Simulation summary

We ran r²SCAN+rVV10 on monoclinic CeYC2Cl2 [Cm] and found that its exfoliation energy is 13.8 meV/Å², its exfoliation energy is 30 meV/atom, its layer states at Fermi level is 0.36 per eV per atom, its layer step in vacuum level is 0.03 eV and its layer net moment is 0.93 μB per formula unit.
When rhombohedral Ba3Pt2 [R-3m] is calculated with r²SCAN+rVV10, the exfoliation energy is 34.4 meV/Å², the exfoliation energy is 122 meV/atom, the exfoliation energy from a better stacking is 35.2 meV/Å², the layer states at Fermi level is 0.48 per eV per atom and the layer work function is 2.65 eV.
When Bi2Te3 [Fmm2] is calculated with r²SCAN+rVV10, the exfoliation energy is 16.8 meV/Å², the exfoliation energy is 55 meV/atom and the exfoliation energy from a better stacking is 18.5 meV/Å².
We ran r²SCAN+rVV10 on monoclinic CuCoMnTe3 [P2_1/m] and found that its exfoliation energy is 21.1 meV/Å², its exfoliation energy is 73 meV/atom, its layer states at Fermi level is 0.29 per eV per atom, its layer work function is 4.90 eV and its layer net moment is 1.63 μB per formula unit.
When monoclinic Co3IrSe8 [C2/m] is calculated with r²SCAN+rVV10, the exfoliation energy is 38.8 meV/Å², the exfoliation energy is 138 meV/atom, the exfoliation energy without relaxing the layer is 47.4 meV/Å², the layer work function is 5.63 eV and the layer thickness between outermost nuclei is 2.78 Å.
When trigonal Mg4ZnO4(OH)2 [P-3m1] is calculated with r²SCAN+rVV10, the exfoliation energy is 32.1 meV/Å², the exfoliation energy is 19 meV/atom, the exfoliation energy from a better stacking is 40.2 meV/Å², the layer ionisation energy is 3.43 eV and the layer electron affinity is 0.59 eV.
We ran r²SCAN+rVV10 on AlPoI [P21/c] and found that its exfoliation energy is 13.7 meV/Å², its exfoliation energy is 70 meV/atom, its layer ionisation energy is 6.08 eV and its layer electron affinity is 3.17 eV.
We ran r²SCAN+rVV10 on monoclinic YZrTe4 [P2/m] and found that its exfoliation energy is 22.2 meV/Å², its exfoliation energy is 109 meV/atom, its layer states at Fermi level is 0.38 per eV per atom, its layer work function is 5.91 eV and its layer thickness between outermost nuclei is 3.72 Å.
We ran r²SCAN+rVV10 on triclinic AgHgI2 [P-1] and found that its exfoliation energy is 14.5 meV/Å², its exfoliation energy is 67 meV/atom and its layer ionisation energy is 6.00 eV.
We ran r²SCAN+rVV10 on rhombohedral Ca2SeCl2 [R-3m] and found that its exfoliation energy is 10.6 meV/Å², its exfoliation energy is 31 meV/atom, its exfoliation energy from a better stacking is 12.0 meV/Å² and its layer ionisation energy is 6.74 eV.
When orthorhombic Au2(SeO3)2(SeO4) [Cmc2_1] is calculated with r²SCAN+rVV10, the exfoliation energy is 33.6 meV/Å², the exfoliation energy is 118 meV/atom, the layer step in vacuum level is 2.19 eV and the layer thickness between outermost nuclei is 3.89 Å.
We ran r²SCAN+rVV10 on GeS [Pmma] and found that its exfoliation energy is 9.5 meV/Å², its exfoliation energy is 33 meV/atom, its exfoliation energy from a better stacking is 15.4 meV/Å² and its layer ionisation energy is 5.23 eV.
We ran r²SCAN+rVV10 on rhombohedral CaAgSeI [R-3m] and found that its exfoliation energy is 12.3 meV/Å², its exfoliation energy is 25 meV/atom, its exfoliation energy from a better stacking is 12.5 meV/Å² and its layer ionisation energy is 6.37 eV.
When trigonal Cm2SiBr2 [P-3m1] is calculated with r²SCAN+rVV10, the exfoliation energy is 13.4 meV/Å², the exfoliation energy is 40 meV/atom, the layer states at Fermi level is 0.12 per eV per atom and the layer band overlap is 0.29 eV.
We ran r²SCAN+U+rVV10 on trigonal NiS2O6F2 [P-3] and found that its exfoliation energy is 12.6 meV/Å², its exfoliation energy is 24 meV/atom, its layer ionisation energy is 8.09 eV and its layer electron affinity is 3.50 eV.
We ran r²SCAN+rVV10 on TlInGe2Cl8 [P-1] and found that its exfoliation energy is 16.0 meV/Å², its exfoliation energy is 70 meV/atom and its layer ionisation energy is 6.74 eV.